Calculated properties

formula  case  functional  remark  Bader charge of In (ground state) [e]  Bader charge of In (with the core hole, counting its charge) [e]
amorphous InGaZnO4 bearing 6.9 OH groups per square nanometer  surface In atom (bonded to 4 O, and to O of the adsorbate; 0.7 Å below the adsorbate-free surface's top heavy atom) beside the adsorbed product of the step O-In(acac)2* + H2O → O-In(OH)(acac)* + Hacac (earlier: In(acac)3 binds at O-H and loses acac as Hacac), adsorbed at an areal density of 0.86/nm²  r2SCAN on r2SCAN+rVV10 geometries  one small patch, and a learned potential made the glass; the surface is metastable, as it has a lower form; the product may have lower forms  1.93  2.39